Simulation summary

At the r2SCAN+U level, FeSn(BO3)2 [P-1] shows a dNN(B–O) of 1.38 Å, a dNN(Sn–O) of 2.06 Å and a dNN(Fe–O) of 2.14 Å.